DFT results

1. α-cristobalite SiO2(101) with 4.9 single silanols per nm², C atom (in C7H12HfNS; bonded to H, 2 C and Hf; one of 5 alike) of the adsorbed product of the step O-Hf(C5H5)(NMe2)2* + H2S → O-Hf(C5H5)(NMe2)(SH)* + HNMe2 (earlier: HfCp(NMe2)3 binds at O-H and loses NMe2 as HNMe2), coverage 0.61 per nm²: HSE06 ΔSCF on r²SCAN+rVV10 geometries (remark: its lab check passed, but had no case like this; the product may have lower forms) core-level C 1s binding energy (from the vacuum level of the adsorbate-free surface, calibrated to one measured line) 290.47 eV